Simulation summary

DFT (PBE) gives the NbMo5 (100) surface [P2/m] (8.3 Å slab) a surface energy of 3.1 J/m2. DFT-LDA predicts that the (111) surface of Nb [Im-3m] (5.6 Å film) has a WF of 3.9 eV. Experiment gives the (111) surface of Nb (Im-3m) a work function of 4.36 eV (bcc, single crystal, (111) face). DFT (PBEsol) gives the (100) surface of Cd5Se2Te3 [I-4m2] (9.0 Å film) an average nearest-neighbor distance ⟨d_NN⟩ of 2.669 Å, a vertical distance between the film's topmost and bottommost nuclei of 7.713 Å and a shortest nearest-neighbor distance of 2.582 Å. HSE06 hybrid DFT predicts that Nb replacing Ti (6-fold site) in NaBiTi2O6 [R3] (25% Nb-doped) (remark: doubtful) has a total magnetization of the cell of 1 Bohr magnetons.